First-principles data

Q: What does r2SCAN+rVV10 with HSE06 band edges give for an Ag₂BaGeS₄(100) (I-42m)/CuInSe₂(101) (I-42d) stack?
A: The VBO (Ag₂BaGeS₄ − CuInSe₂) is 0.0245 eV and the CBO (Ag₂BaGeS₄ − CuInSe₂) is 0.909 eV.

Q: What does r2SCAN+rVV10 give for Fd-3m LuRh2(110) on Fd-3m Ca2Nb2O7(110)?
A: The minimum atom–atom distance between film and substrate is 2.02 Å and the interface dipole is 0.478 eV.

Task: estimate the r2SCAN+rVV10 with HSE06 band edges result for R-3m Y2C(10-14) on P-4m2 AlInAs2(001) [zincblende (100)] (remark: this method failed a lab check: a barrier's change between two metals on one substrate).
Answer: n-type SBH 0.701 eV and p-type SBH 0.697 eV

Q: What does r2SCAN+rVV10 give for CdP₂(100) (Pna2₁) on a Si(110) (Fd-3m) substrate?
A: The work of separation W_sep is 1.44 J m⁻², the minimum atom–atom distance between film and substrate is 2.34 Å and the interface dipole is -1.05 eV.

Task: estimate the r2SCAN meta-GGA result for SiGe(110) with a Co₂Si overlayer.
Answer: interfacial energy γ 1.21 J m⁻²

Task: estimate the r2SCAN meta-GGA result for Cu3Ir on amorphous ZrO2 (remark: a learned potential made the glass; this method failed a lab check: effective work function on HfO₂).
Answer: effective gate work function φm,eff 4.09 eV

Task: estimate the r2SCAN+rVV10 result for MoSSe on WSi2N4.
Answer: interlayer adhesion energy 19.2 meV/Å², vdW gap width 3.40 Å and interface dipole 0.146 eV

Task: estimate the r2SCAN+rVV10 result for Mo(110) (Im-3m) on a CuGaSe₂(110) (I-42d) substrate, fit 2 (remark: this method failed a lab check: work of separation).
Answer: work of separation W_sep 2.44 J m⁻²

Q: What does r2SCAN+rVV10 give for C2/m Ni3Sn4(001) on Fm-3m Cu(110), fit 2?
A: The work of separation W_sep is 2.44 J m⁻², the minimum atom–atom distance between film and substrate is 2.31 Å and the work function difference (Ni₃Sn₄ minus Cu) is -0.134 eV.

Task: estimate the HSE06 with spin–orbit coupling result for CdTe/CdSeTe (62.5% Te), strained to MgTe (110).
Answer: CBO (CdSe₀.₃₇₅Te₀.₆₂₅ − CdTe) -0.421 eV, VBO (CdTe − CdSe₀.₃₇₅Te₀.₆₂₅) 0.221 eV, calculated energy gap of CdTe 1.26 eV and calculated energy gap of CdSe₀.₃₇₅Te₀.₆₂₅ 1.06 eV

Task: estimate the r2SCAN+rVV10 result for Im-3m Nb(100) on Pnma Sr3SiO(010).
Answer: minimum atom–atom distance between film and substrate 2.15 Å and interface dipole 1.80 eV

Q: What does HSE06 with spin–orbit coupling give for ZnSe/AlGaAs (25% Al), strained to Ge (110)?
A: The VBO (ZnSe − Al₀.₂₅Ga₀.₇₅As) is -0.821 eV, the calculated energy gap of ZnSe is 2.32 eV and the calculated energy gap of Al₀.₂₅Ga₀.₇₅As is 1.63 eV.

Experiment gives Pt2Si on Si a Schottky barrier for electrons of 0.78 eV.
Task: estimate the r2SCAN with HSE06 band edges result for Si(111) with a Pt₂Si overlayer.
Answer: n-type SBH 0.690 eV and p-type SBH 0.429 eV

Q: What does r2SCAN+rVV10 give for RuAl(110) on rock salt-structured NaF(110)?
A: The interfacial spacing d is 2.26 Å.

Q: What does HSE06 with spin–orbit coupling give for GaAs/Al0.25Ga0.75As0.875P0.125 on GaAs(001)?
A: The CBO (Al₀.₂₅Ga₀.₇₅As₀.₈₇₅P₀.₁₂₅ − GaAs) is 0.230 eV, the VBO (GaAs − Al₀.₂₅Ga₀.₇₅As₀.₈₇₅P₀.₁₂₅) is 0.183 eV, the calculated energy gap of GaAs is 1.30 eV and the calculated energy gap of Al₀.₂₅Ga₀.₇₅As₀.₈₇₅P₀.₁₂₅ is 1.72 eV.

Q: What does r2SCAN+rVV10 give for 1L Bi₂Te₃ in contact with VSe₂?
A: The Wad (unrelaxed) is 0.271 J m⁻², the height of the monolayer above the substrate surface is 3.44 Å, the work function Φ of the contact is 5.23 eV and the vacuum level shift on adding the 2D layer is -0.218 eV.

Task: estimate the r2SCAN+rVV10 result for Fm-3m TbAs(100) on P6/mmm HfB2(10-11), fit 2.
Answer: work of separation W_sep 1.77 J m⁻², minimum atom–atom distance between film and substrate 2.15 Å and work function difference (TbAs minus HfB₂) -0.325 eV

Task: estimate the r2SCAN+rVV10 result for PrMg₂(111) (Fd-3m) on a CaTa₄O₁₁(11-20) (P6₃22) substrate (remark: this method failed a lab check: work of separation).
Answer: work of separation W_sep 2.10 J m⁻²

Task: estimate the r2SCAN+rVV10 result for V(111) (Im-3m) on a ZrO₂(101) (P4₂/nmc) substrate.
Answer: minimum atom–atom distance between film and substrate 1.93 Å and interface dipole 0.452 eV

Q: What does r2SCAN meta-GGA give for CoSb on top of amorphous HfO₂ (remark: a learned potential made the glass)?
A: The separated-electrode WF is 4.49 eV and the W_sep (unrelaxed) is 0.178 J m⁻².

Q: What does r2SCAN+rVV10 give for ZnO(11-20) (P6₃mc) on a Si(100) (Fd-3m) substrate?
A: The work of separation W_sep is 1.87 J m⁻², the minimum atom–atom distance between film and substrate is 1.71 Å and the interface dipole is -0.198 eV.

Q: What does r2SCAN+rVV10 give for the TaNiTe₅ bilayer?
A: The normal traction–separation stiffness is 58.1 GPa/nm, the shear-mode force constant per unit area is 11.7 GPa/nm and the interlayer gap d_gap (nucleus to nucleus) is 2.26 Å.

Task: estimate the r2SCAN+rVV10 result for RbBr(100) (Fm-3m) on an IrF₃(10-14) (R-3c) substrate, fit 2.
Answer: work of separation W_sep 1.15 J m⁻², minimum atom–atom distance between film and substrate 2.45 Å and interface dipole -3.48 eV

Task: estimate the r2SCAN+rVV10 result for Al(111) (Fm-3m) on a Ca₂SnO₄(010) (Pbam) substrate (remark: this method failed a lab check: work of separation).
Answer: work of separation W_sep 2.13 J m⁻²

Q: What does r2SCAN+rVV10 give for AlInP₂(100) (P-4m2) [zincblende (110)] on a BaSnO₃(100) (Pm-3m) substrate, fit 4?
A: The work of separation W_sep is 1.64 J m⁻², the minimum atom–atom distance between film and substrate is 1.73 Å and the interface dipole is 0.732 eV.

Q: What does r2SCAN+rVV10 with HSE06 band edges give for F-43m ScAuSn(110) on F-43m BP(110)?
A: The VBO (ScAuSn − BP) is 0.837 eV and the CBO (ScAuSn − BP) is -0.958 eV.

Q: What does r2SCANh give for NiTeO4 [P21/c]?
A: The volume per atom is 10.8 Å3/atom.

Task: estimate the HSE06 with spin–orbit coupling result for InAlP (31.25% In)/InGaP (31.25% In), strained to GaAs₀.₆₈₇₅P₀.₃₁₂₅ (001).
Answer: CBO (In₀.₃₁₂₅Ga₀.₆₈₇₅P − In₀.₃₁₂₅Al₀.₆₈₇₅P) 0.284 eV, VBO (In₀.₃₁₂₅Al₀.₆₈₇₅P − In₀.₃₁₂₅Ga₀.₆₈₇₅P) -0.346 eV, calculated energy gap of In₀.₃₁₂₅Al₀.₆₈₇₅P 2.19 eV and calculated energy gap of In₀.₃₁₂₅Ga₀.₆₈₇₅P 2.13 eV

Q: What does r2SCAN+rVV10 give for SrY₂O₄(001) (Pnma) on a Ca₂SnO₄(101) (Pbam) substrate?
A: The work of separation W_sep is 1.62 J m⁻², the minimum atom–atom distance between film and substrate is 2.19 Å and the interface dipole is 0.923 eV.

Q: What does r2SCAN+rVV10 give for Bi(0001) on SrO-terminated cubic perovskite-structured SrTiO₃(001) (remark: this method failed a lab check: a work of adhesion's change between two substrates)?
A: The work of separation W_sep is 0.330 J m⁻², the work of adhesion (capped at twice the metal surface energy) is 0.331 J m⁻² and the contact angle (CA) is 86.3 deg.

Q: What does r2SCAN+rVV10 with HSE06 band edges give for Fmmm Rb2P3(111) on Fd-3m Si(111)?
A: The VBO (Rb₂P₃ − Si) is -0.280 eV and the CBO (Rb₂P₃ − Si) is -0.0388 eV.

Q: What does r2SCAN+rVV10 give for NiSi₂(111) (Fm-3m) on a RbTmS₂(0001) (R-3m) substrate?
A: The minimum atom–atom distance between film and substrate is 3.72 Å and the interface dipole is 3.13 eV.